When orthorhombic V3B4 (#71) (+1.6% biaxial strain in the (001) plane, other dimensions held) is calculated with DFT (LDA), the calculated Eg is 0.00 eV.
When orthorhombic GaB3N2P2 (#25) is calculated with HSE06@PBE, the calculated Eg is 0.88 eV.